First-principles data

Task: estimate the PBEsol result for silicon atoms randomly occupying cobalt lattice sites in CoSi₂ in Fm3̄m (concentration 17% on the cobalt sublattice, 5.8 per 100 sites overall).
Answer: density of states at the Fermi level 0.28 states/(eV atom)

Task: estimate the r2SCAN-D4//PBE0-D3(BJ) result for the gas-phase reaction GeH3(nPr) → GeH2 + C3H8 (remark: the same calculation in ωB97M-V missed its lab check).
Answer: Δ‡H at 298 K (one step) 225.9 kJ/mol

Task: estimate the r²SCAN result for an O atom (bonded to 1 In, 1 Ga and 1 Zn; 3.12 Å from the defect) at an O vacancy (charge +2; the missing O was bonded to 2 In, 1 Ga and 1 Zn; nearest metals Ga at 2.1 Å, In at 2.3 Å, Zn at 2.5 Å, In at 2.7 Å and Ga at 3.6 Å) in amorphous In-Ga-Zn-O (In:Ga:Zn = 1:3:2) (remark: such values missed their lab check; a learned potential made the glass; includes a lasting rearrangement of the glass).
Answer: ¹⁷O quadrupolar coupling constant C_Q 4.95 MHz and asymmetry parameter η of the electric field gradient tensor 0.70

Task: estimate the r2SCAN with semicore states result for an O atom (bonded to 2 In and 1 Ga at 1.86 to 2.22 Å) in a-InGaO (In:Ga = 1:1) (non-defective cell, melt-quench realization 2) (remark: such values missed their lab check; a learned potential made the glass).
Answer: ¹⁷O quadrupolar coupling constant C_Q 5.23 MHz

Q: What does r2SCAN on HSE06 geometries give for a calcium substitutional on indium in c-In₂O₃ (charge 0, spin 1/2, on the In site with 6 O at a mean 2.18 Å, about C1 symmetry, nucleus: O with 4 In at 2.12 to 2.25 Å, 2.71 Å from the atom with the most spin) (remark: a lower, rearranged state exists)?
A: The CQ(¹⁷O) is -2.52 MHz and the net spin within the atom's Voronoi cell is 0.106 electrons.

Task: estimate the ωB97X-D3(BJ) result for the post-reaction complex of the abstraction TiBr₄ + CH₃ → TiBr₃ + CH₃Br in the gas phase (total electron spin 1/2).
Answer: Ti–Br distance (bond broken in the reaction) 2.56 Å, Mayer bond order of the Ti–Br bond broken in the reaction 0.52, C–Br distance (bond formed in the reaction) 1.94 Å and Mayer bond order (MBO) of the C–Br bond created during the reaction 0.95

Task: estimate the r²SCAN result for an O atom (bonded to 1 Ga and 2 Zn; to 1 In, 1 Ga and 2 Zn without the defect; 2.40 Å from the defect) at an O vacancy (charge +2; the missing O was bonded to 2 Ga and 1 Zn; nearest metals Ga at 2.2 Å, Zn at 2.3 Å, Ga at 2.6 Å, Zn at 3.0 Å and Ga at 3.3 Å) in amorphous InGaZnO4 of low density (5.24 g/cm³) (remark: such values missed their lab check; a learned potential made the glass; the structure isn't a minimum in HSE06; includes a lasting rearrangement of the glass).
Answer: ¹⁷O quadrupolar coupling constant C_Q 5.57 MHz and asymmetry parameter η of the electric field gradient tensor 0.45

Q: What does PBE0-D3(BJ) give for the gas-phase reaction Pd(acac)2 + HF → PdF(acac) + Hacac (acac: acetylacetonato) (remark: not checked against measurements; the saddle lies below the separated products; the barrier from the reactants' complex may be much higher)?
A: The ΔH^‡ at 298 K for one step, referenced to isolated reactants is 62.8 kJ/mol and the ΔS_act at 298 K, 1 bar (one step, reactants at infinite separation) is -126 J/(mol K).